DFT results

Q: What does r2SCAN give for Ta at the Σ3 (112)[1-10] symmetric tilt grain boundary in fcc Ir (most stable site, one solute atom per 0.72 nm²)?
A: The shortest Ta-Ir distance from the solute is 2.69 Å, the Bader charge of the Ta solute is 1.76 e and the Voronoi volume of the Ta solute is 14.2 Å³.

Q: What does r2SCAN give for IrAl (CsCl prototype), Σ3 (112)[1-10] symmetric tilt grain boundary, Ta on Al site (energetically preferred site, 0.88 nm² of boundary area per solute atom)?
A: The shortest Ta-Ir distance from the solute is 2.57 Å, the shortest Ta-Al distance from the solute is 3.04 Å, the Bader charge of the Ta solute is 1.70 e and the Voronoi volume of the Ta solute is 14.6 Å³.